When Ta diffusing along a symmetric Σ5 (210)[001] tilt boundary in BCC molybdenum is calculated with GGA-PBEsol (remark: the same calculation in r2SCAN missed its lab check; may depend on the cell's width), the activation energy including any defect formation (along [001]) is 2.64 eV, the activation energy including any defect formation (along [1-20]) is 3.80 eV, the activation energy in the easiest direction minus the bulk's is -1.65 eV and the activation energy in the easiest direction minus the bulk's, plus the segregation energy is -1.78 eV.